DFT results

r2SCAN ΔSCF predicts that a hydroxyl's O at interstitial H (charge -1; with two electrons trapped on metals) in amorphous multicomponent oxide with In, Ga and Zn cations in a mole ratio of 2:1:3 (remark: a learned potential made the glass; most sites may ionize in a larger cell; most sites include a lasting rearrangement of the glass; most sites are probably less stable than at charge +1) has a 1-standard-deviation spread of the O 1s XPS chemical shift over 8 sites of 0.46 eV.
r2SCAN ΔSCF predicts that the O atom (of those within 4 Å) whose 1s level changes most at an O vacancy holding one H (charge +1) in amorphous In-Ga-Zn oxide (In:Ga:Zn = 1:3:6) (remark: not checked against measurements; a learned potential made the glass; some sites include a lasting rearrangement of the glass) has a 1-standard-deviation spread of the O 1s XPS chemical shift over 12 sites of 0.42 eV.
HSE06 ΔSCF on r2SCAN geometries gives a hydroxyl's O at interstitial H (charge -1; with two electrons trapped on metals) in amorphous phase of InGaZnO<sub>4</sub> (3 K/ps quench) (remark: a learned potential made the glass; some sites may ionize in a larger cell; some sites aren't minima in HSE06; most sites include a lasting rearrangement of the glass; most sites are probably less stable than at charge +1) a 1-standard-deviation spread of the O 1s XPS chemical shift over 28 sites of 0.58 eV.
LAK ΔSCF on r2SCAN geometries gives a hydroxyl's O at an O vacancy holding two H (charge +2) in amorphous In-Ga-Zn oxide (In:Ga:Zn = 10:1:1) (remark: a learned potential made the glass) a 1-standard-deviation spread of the O 1s XPS chemical shift over 4 sites of 0.31 eV.
LAK ΔSCF on r2SCAN geometries predicts that the O atom (of those within 4 Å) whose 1s level changes most at interstitial H (charge -1) in amorphous oxide of In and Ga in the atomic ratio 1:5 (remark: not checked against measurements; a learned potential made the glass; some sites include a lasting rearrangement of the glass; most sites probably have a lower form) has a 1-standard-deviation spread of the O 1s XPS chemical shift over 8 sites of 0.40 eV.
HSE06 ΔSCF on r2SCAN geometries predicts that the O atom (of those within 4 Å) whose 1s level changes most at interstitial H (charge -1) in amorphous oxide of In and Zn in the atomic ratio 1:5 (remark: not checked against measurements; a learned potential made the glass; most sites probably have a lower form) has a 1-standard-deviation spread of the O 1s XPS chemical shift over 8 sites of 0.33 eV.